1. Li2Ta2SeS3 (P3m1): r2SCAN (remark: without LO-TO splitting) highest optical phonon frequency at Γ 457 cm⁻¹